Computed values

Q: What does r²SCAN+rVV10 give for a free-standing (110) film of 6 cation layers cut from rutile (P42/mnm) TiO2 (2×1 cell, bare, doped with 1 Ce for Ti per 38 Å² cell, dopants in the outermost cation layer) (remark: not checked against measurements)?
A: The solution energy (taking up fluorite CeO2 and giving off rutile TiO2) is 1.389 eV per Ce and the change on doping in the vacuum-level step (face near the dopants minus far face) is -1.77 eV.